Within r2SCAN, a Ga atom (bonded to 4 O; 3.92 Å from the defect) at interstitial H (charge -1; as H on metal; nearest metals In at 1.9 Å, In at 2.1 Å, In at 2.8 Å, In at 2.8 Å and Zn at 2.9 Å) in low-density amorphous InGaZnO4 (4.75 g/cm³) (remark: such values missed their lab check; a learned potential made the glass; the structure isn't a minimum in HSE06; usually not the lowest form at this charge) is found to have a quadrupole coupling C_Q of ⁷¹Ga of 17.8 MHz and a field-gradient asymmetry η of 0.80.